Calculated properties

Formula, Space group, System, Functional, Remark, Result
α-cristobalite SiO2(101) with 4.9 single silanols per nm², -, "band of the antisymmetric N-C stretch of CH3 bonded to N (mixed with the rock of CH3 bonded to N; the 2nd highest in wavenumber of 3 such; one mode per cell) at the reacting site after the step Hf-O-H* + SiH(NMe2)3 → Hf-O-SiH(NMe2)2* + HNMe2 (earlier: HfCl4 binds at O-H and loses Cl as HCl, then H2O replaces the grafted group's Cl with OH, releasing HCl (three times)), 1.6 nm² cell", rev-vdW-DF2, not checked against measurements; the product may have lower forms, infrared intensity per cell for polarization perpendicular to the surface 13 km/mol
dissociation of Al(Me-amd)(CH3)* into Al(CH3)* and Me-amd* on NiAl(100) with Al termination, -, "Me-amd: N,N'-dimethylacetamidinate", harmonic transition-state theory on RPBE//rev-vdW-DF2, -, "decadic logarithm of the forward rate coefficient in s⁻¹ at 200 °C 7.8; decadic logarithm of the forward rate coefficient in s⁻¹ at 300 °C 8.8; decadic logarithm of the forward rate coefficient in s⁻¹ at 400 °C 9.5; log10 of the reverse rate constant in s⁻¹ at 300 °C, per site at unit coverages 3.7"
"SiH2(NHtBu)2 adsorbed on Ge(100)-(2×1), with one OH and one H on each dimer, and every OH on the same side of the row", -, "coverage 0.39 per nm², intact", r²SCAN+rVV10, "at best metastable, as a reacted form is lower in r2SCAN+rVV10", "shortest H-bond distance r(H···N), surface O-H donor 1.76 Å; largest change in Si–N bond distance upon adsorption 0.022 Å; largest change in C–N bond distance upon adsorption 0.021 Å; largest change in N–H bond distance upon adsorption 0.011 Å"
beta-Ga2O3, C2/m, "Al on Ga's site next to Li on Ga's site, charge -1, spin 1/2, on the Ga site with 4 O at a mean 1.84 Å and the Ga site with 6 O at a mean 2.00 Å, about C1 symmetry, nucleus: O with 2 Ga at 2.01 Å and 1 Li at 2.05 Å, with the most spin", HSE, -, integrated p spin density inside the atomic PAW sphere 0.720 electrons